Simulation summary

We ran r²SCAN+rVV10 on Ga-doped antipolar orthorhombic Pbca ZrO2 with 6.25% Ga on the cation sites and 1.56% charge-compensating O vacancies on the O sites (epitaxially strained to the (001) plane of the polar phase at 0% biaxial strain, in its own lowest-energy orientation, single Zr30Ga2O63 SQS) and found that its Q_Bader(Ga), mean is 2.00 e, its Q_Bader(Zr), mean is 2.69 e and its Q_Bader(O), mean is -1.34 e.
We ran HSE06 on r²SCAN geometries on Sb-substituted InGaZnO4 (R3m, 11.1% of the Zn sublattice, 1.4×10²¹ cm⁻³) (periodically doped crystal, Ga and Zn segregated by layer, neutral dopants in a Cs configuration, cell held at the pristine r2SCAN size and shape, no spin-orbit interaction) (remark: this method missed its lab check; another form is close in energy, and other methods may prefer it) and found that its absorption-edge blueshift of the pristine host in the rigid-band approximation (RBA) at equivalent electron doping is 1.341 eV, its optical effective mass of the undoped host in the rigid-band approximation at the same electron concentration is 0.455 m_e and its unscreened Drude plasma frequency of the pure host with equivalent rigid-band electron doping is 2.03 eV.
We ran RPBE//rev-vdW-DF2 on the reaction Mo((CH3)3CN)2(N(CH3)2)2* → Mo(CH3C(CH2)(CH3)N)((CH3)3CN)(N(CH3)2)2* + H* on Si-terminated tetragonal MoSi2(112) precovered with 1.8 (CH3)3CN per nm² (1.65 nm² cell) (remark: the surface itself rearranges) and found that its transition-state energy relative to the gas-phase reactant is 4.83 eV.
We ran rev-vdW-DF2 on r²SCAN+rVV10 geometries on the reaction Si-O + NH3 → Si-NH2 + H-O of one molecule with one Si-O bond in CaMgSi2O6 glass (single reaction site chosen for low E_product, 1.65 Å bond, first shell of attacked Si: 4 O, of leaving O: 1 Si and 2 Mg, θ at O = 113° and 125° relative to the bond) (remark: the same calculation in r2SCAN+rVV10 missed its lab check on reaction energies; a learned potential made the glass; other bonds change too; the search is unsure in glasses with a metal) and found that its E(product) − E(empty glass) − E(free molecule) is 0.15 eV.
When the reaction Ir(acac)3* + H* → Ir(acac)2* + Hacac* on Ir(211) precovered with 5.5 H per nm² (1.82 nm² cell, Hacac: acetylacetone (enol), acac: acetylacetonate) is calculated with optB88-vdW//rev-vdW-DF2 (remark: the same calculation in rev-vdW-DF2 missed its lab check on clean surfaces' barriers; the barrier may be too high, as the path starts above the reactants' lowest state; the path may rise further; only an estimate, as no saddle converged), the activation barrier with respect to the separately adsorbed reactants is 2.28 eV.
We ran HSE06 hybrid DFT on C on O's site near the interface of amorphous HfO2 on amorphous InGaZnO4 (0.9 Å into the amorphous InGaZnO4 from interface 1) (remark: one site in one model; a metastable level; the glass itself may hold the carrier; includes a wider rearrangement of the stack; this method missed its lab check) and found that its (+3/+2) charge transition level above the VBM of amorphous InGaZnO4 is 2.55 eV.
We ran HSE06 on r²SCAN geometries on an O atom (bonded to 2 In and 1 Ga; 3.37 Å from the defect) at an O vacancy holding two H (charge 0; as two H on metals; the missing O was bonded to 1 In, 1 Ga and 1 Zn; nearest metals Ga at 1.8 Å, Zn at 1.9 Å, In at 2.2 Å, Ga at 3.2 Å and Ga at 3.5 Å) in amorphous phase of In-Ga-Zn-O with 3:2:1 cation stoichiometry (remark: such values missed their lab check; a learned potential made the glass) and found that its oxygen-17 quadrupolar coupling C_Q is 4.81 MHz.
We ran RPBE//r²SCAN+rVV10 on the etch step (*O)2SiF2 + HF(g) + H2O(g) → (*O)SiF3 + *OH + H2O(g) (HF breaking the Si-O back bond, with H2O as the proton's relay; once the site has reacted with 1 HF) on amorphous SiO2 (4.1 OH/nm²) (one Si at the site coordinated before the step to F at 1.57 and 1.58 Å and O at 1.59 and 1.61 Å, 1.45 nm² simulation cell) (remark: r2SCAN+rVV10 missed its lab check on barriers; one patch of a glass that a learned potential made; one site of one small amorphous model; the surface is metastable, as it has a lower form) and found that its forward activation barrier starting from the adsorbed reactant is 0.93 eV, its transition-state energy vs. reactants at infinite separation is 0.15 eV and its reverse barrier from the adsorbed products is 0.68 eV.
When a suspended (0001)-oriented film, 0.65 nm in thickness, of hexagonal Os (osmium) (space group P6_3/mmc, hexagonal) (3 atomic layers thick, top surface covered by an ordered nitrogen overlayer at 7.7 atoms nm⁻², T = 300 K, current ∥ [1-100]) is calculated with PBEsol + non-self-consistent spin-orbit coupling on rescaled r²SCAN geometries (remark: not checked against measurements), the ballistic conductance per unit width is 10.3 G₀/nm, the ballistic Landauer conductance per cross-sectional area G/A is 1.23 ×10¹⁵ S/m², the specific ballistic conductance (G/A) divided by its bulk value is 1.13, the fraction of bulk conductivity at the same constant scattering time is 0.663 and the ballistic conductance normalized to the clean-film value in the same crystallographic direction is 0.846.
When a F(O)-V(Zn) pair in ZnO (zinc oxide) (μ_tot(q = +1) = 2 μB, μ_tot(q = 0) = 1 μB) is calculated with r²SCAN + one-dimensional multiphonon theory with HSE06 coupling (remark: one charge would lose its carrier to a band; depends on the cell's size; such values missed their lab check badly, and real capture can be far faster), the direct multiphonon hole capture cross-section at 300 K, charge state 0 is 2.8e-18 cm².
When an O atom (in OH; bonded to H, and to In of the surface) of the adsorbed product of the step H2O → OH* + H* (H2O dissociates at a bond to H) on bare InP(110) (coverage 0.68 per nm²) is calculated with r²SCAN on r²SCAN+rVV10 geometries (remark: the product may have lower forms), the initial-state Bader charge of O (no core hole) is -1.22 e, the Bader charge on core-ionised O, counting the hole's positive charge is -0.75 e and the Bader electrons gained by the adsorbate upon core-hole creation (overestimates the charge transfer) is 0.34.
When Er on B's site in c-BN is calculated with r²SCAN with HSE06 band edges, the upper limit of the stable charge-state range is 1 e and the lowest stable net charge is 0.00 e.